{"compound": "Ba4N2HBr", "space_group": "R-3m", "method": "HISS", "calculated smallest direct gap [eV]": 2.369, "hole effective mass mh* harmonically averaged over directions [m₀]": 1.478}
{"compound": "gallium aluminum arsenide Ga2Al3As5", "space_group": "Cm, No. 8", "method": "HSE03", "calculated smallest direct gap [eV]": 2.011}
{"compound": "cadmium mercury sulfide Cd2HgS3", "space_group": "Cmc2_1, No. 36", "system": "(010) face, 10.8-Å-thick slab", "method": "N12-SX", "calculated smallest direct gap [eV]": 2.083}
{"compound": "Pb4SnSe2Te3", "space_group": "Cm", "method": "HSEsol", "calculated smallest direct gap [eV]": 0.817}